Simulation summary

* Rb2TcI2Cl4 (space group I4/mmm, #139): r2SCAN+rVV10 shifted to the HSE06 gap refractive index at 589 nm (across c) 2.12, refractive index at 589 nm (along c) 2.47